DFT results

transition-state theory on ωB97M-V//r2SCAN+rVV10 predicts that the reaction O-H* + Ru(cymene)(chd) → O-Ru(cymene)(chd·H)* (Ru(cymene)(chd) = (1,3-cyclohexadiene)(p-cymene)ruthenium) at a full inhibitor layer of bis(dimethylamino)dimethylsilane (bound by SiMe2(NMe2)2 + H* → SiC4H12N* + C2H7N; 2.1 per nm²) on amorphous SiO2 with 4.1 OH/nm² (10 Pa gas pressure, 1.45 nm² cell) (remark: not checked against measurements; an unconfirmed saddle; one patch of a glass that a learned potential made; the slab has a lower form; with estimated vibrations) has an Arrhenius activation energy of the surface reaction starting from the adsorbed state at 250 °C of 1.60 eV, a log10 of the rate constant from the adsorbed state in s⁻¹ at 250 °C of -3.5, a log10 of the reverse rate constant in s⁻¹ at 250 °C of 10.2 and a lg(r_f / s⁻¹) per site, reverse reaction excluded, T = 250 °C of -9.0.